DFT results

Formula, Symmetry, Case, Functional, Result
Ta3Co8Al, R3m, -, PET-OMat-S (machine-learned potential), formation energy per atom -0.24 eV/atom
Zr2S3Se, R3m, fixed Mo2S3Se cell, optB88-vdW, mean density of states in a window of roughly ±0.2 eV centred on EF 0.596 states/eV per atom